gaseous Zr(CF3)(OMe)3, name: trimethoxo(trifluoromethyl)zirconium by ωB97M-V//ωB97X-D3(BJ) → Zr 4d contribution to the orbital occupied by the extra electron at the optimized anion geometry 67 %, Zr 5s contribution to the orbital occupied by the extra electron at the optimized anion geometry 23 %, O 2p contribution to the orbital occupied by the extra electron at the optimized anion geometry 4 %, RMS orbital radius of the additional electron in the relaxed negative ion 1.8 Å
gaseous Zr(iPr)Cl3, name: trichloro(isopropyl)zirconium by ωB97M-V//ωB97X-D3(BJ) → Zr 4d contribution to the orbital occupied by the extra electron at the optimized anion geometry 76 %, Cl 3p contribution to the orbital occupied by the extra electron at the optimized anion geometry 9 %, Zr 5s contribution to the orbital occupied by the extra electron at the optimized anion geometry 8 %, fraction of the relaxed anion's excess-electron orbital outside the occupied free-atom shells 6 %, RMS orbital radius of the additional electron in the relaxed negative ion 1.6 Å
gaseous ZrO, name: zirconium monoxide by ωB97M-V//ωB97X-D3(BJ) → Zr 4d contribution to the orbital occupied by the extra electron at the optimized anion geometry 98 %, RMS orbital radius of the additional electron in the relaxed negative ion 1.4 Å
gaseous Zr(CF3)Cl3, name: trichloro(trifluoromethyl)zirconium by ωB97M-V//ωB97X-D3(BJ) → Zr 4d contribution to the orbital occupied by the extra electron at the optimized anion geometry 75 %, Cl 3p contribution to the orbital occupied by the extra electron at the optimized anion geometry 10 %, Zr 5s contribution to the orbital occupied by the extra electron at the optimized anion geometry 5 %, fraction of the relaxed anion's excess-electron orbital outside the occupied free-atom shells 7 %, RMS orbital radius of the additional electron in the relaxed negative ion 1.6 Å
gaseous ZrH3, name: zirconium trihydride by ωB97M-V//ωB97X-D3(BJ) (remark: a ground state's spin is unsure) → Zr 4d contribution to the orbital occupied by the extra electron at the optimized anion geometry 98 %, RMS orbital radius of the additional electron in the relaxed negative ion 1.5 Å
gaseous ZrF4(NH3), name: amminetetrafluorozirconium by ωB97M-V//ωB97X-D3(BJ) (remark: the ion is at best metastable) → Zr 4d contribution to the orbital occupied by the extra electron at the optimized anion geometry 50 %, Zr 5s contribution to the orbital occupied by the extra electron at the optimized anion geometry 24 %, F 2p contribution to the orbital occupied by the extra electron at the optimized anion geometry 5 %, fraction of the relaxed anion's excess-electron orbital outside the occupied free-atom shells 15 %, RMS orbital radius of the additional electron in the relaxed negative ion 2.4 Å
gaseous ZrCl3(OSiH3), name: trichloro(siloxo)zirconium by ωB97M-V//ωB97X-D3(BJ) → Zr 4d contribution to the orbital occupied by the extra electron at the optimized anion geometry 69 %, Zr 5s contribution to the orbital occupied by the extra electron at the optimized anion geometry 12 %, Cl 3p contribution to the orbital occupied by the extra electron at the optimized anion geometry 10 %, fraction of the relaxed anion's excess-electron orbital outside the occupied free-atom shells 7 %, RMS orbital radius of the additional electron in the relaxed negative ion 1.7 Å
gaseous ZrH(NHMe)3, name: hydridotris(methylamido)zirconium by ωB97M-V//ωB97X-D3(BJ) (remark: the ion is at best metastable) → Zr 4d contribution to the orbital occupied by the extra electron at the optimized anion geometry 72 %, Zr 5s contribution to the orbital occupied by the extra electron at the optimized anion geometry 10 %, H 1s contribution to the orbital occupied by the extra electron at the optimized anion geometry 6 %, fraction of the relaxed anion's excess-electron orbital outside the occupied free-atom shells 9 %, RMS orbital radius of the additional electron in the relaxed negative ion 2.3 Å
gaseous ZrI3, name: zirconium triiodide by ωB97M-V//ωB97X-D3(BJ) (remark: a ground state's spin is unsure) → Zr 4d contribution to the orbital occupied by the extra electron at the optimized anion geometry 82 %, I 5p contribution to the orbital occupied by the extra electron at the optimized anion geometry 12 %, fraction of the relaxed anion's excess-electron orbital outside the occupied free-atom shells 6 %, RMS orbital radius of the additional electron in the relaxed negative ion 1.7 Å
gaseous Zr(vinyl)(OMe)3, name: trimethoxo(vinyl)zirconium by ωB97M-V//ωB97X-D3(BJ) (remark: the ion is at best metastable) → Zr 4d contribution to the orbital occupied by the extra electron at the optimized anion geometry 63 %, Zr 5s contribution to the orbital occupied by the extra electron at the optimized anion geometry 21 %, C 2p contribution to the orbital occupied by the extra electron at the optimized anion geometry 6 %, O 2p contribution to the orbital occupied by the extra electron at the optimized anion geometry 4 %, RMS orbital radius of the additional electron in the relaxed negative ion 2.1 Å
gaseous Zr(OMe)4, name: tetramethoxozirconium by ωB97M-V//ωB97X-D3(BJ) (remark: the ion is at best metastable) → Zr 4d contribution to the orbital occupied by the extra electron at the optimized anion geometry 60 %, Zr 5s contribution to the orbital occupied by the extra electron at the optimized anion geometry 31 %, O 2p contribution to the orbital occupied by the extra electron at the optimized anion geometry 5 %, RMS orbital radius of the additional electron in the relaxed negative ion 2.0 Å
gaseous Zr(NEt2), name: (diethylamido)zirconium by ωB97M-V//ωB97X-D3(BJ) → Zr 4d contribution to the orbital occupied by the extra electron at the optimized anion geometry 91 %, fraction of the relaxed anion's excess-electron orbital outside the occupied free-atom shells 6 %, RMS orbital radius of the additional electron in the relaxed negative ion 1.7 Å